* La2PdCu5 (space group Cmcm, orthorhombic): r²SCAN resistivity times mean free path along worst axis 32.8 ×10⁻¹⁶ Ω m²
* TiNbMo4 (space group Cmmm): r²SCAN resistivity times mean free path along worst axis 12.9 ×10⁻¹⁶ Ω m²
* YCoGa2 (space group Pnma, orthorhombic): r²SCAN resistivity times mean free path along worst axis 53.1 ×10⁻¹⁶ Ω m²
* Sc5In2Bi (space group I4/mcm, tetragonal): r²SCAN resistivity times mean free path along worst axis 30.8 ×10⁻¹⁶ Ω m²
* Sc2PtP (space group Amm2, orthorhombic): r²SCAN resistivity times mean free path along worst axis 31.1 ×10⁻¹⁶ Ω m²
* HfZr2Fe9 (space group R-3m, rhombohedral): r²SCAN resistivity times mean free path along worst axis 27.0 ×10⁻¹⁶ Ω m², spin polarisation of current 8 %
* CaAg6Ga2 (space group P4/mmm, tetragonal): r²SCAN resistivity times mean free path along worst axis 17.8 ×10⁻¹⁶ Ω m²
* ZrTiCu (space group I4mm, tetragonal): r²SCAN resistivity times mean free path along worst axis 26.9 ×10⁻¹⁶ Ω m²
* Ba5Se4Br (space group Immm): r2SCAN+rVV10 resistivity times mean free path along worst axis 51.8 ×10⁻¹⁶ Ω m²
* Ti2NiP (space group P2_1/m, monoclinic): r²SCAN resistivity times mean free path along worst axis 35.6 ×10⁻¹⁶ Ω m²
* CaCuGa4 (space group Cmcm, orthorhombic): r²SCAN resistivity times mean free path along worst axis 16.8 ×10⁻¹⁶ Ω m²
* ZrCuSi (space group Pnma, orthorhombic): r²SCAN resistivity times mean free path along worst axis 24.8 ×10⁻¹⁶ Ω m²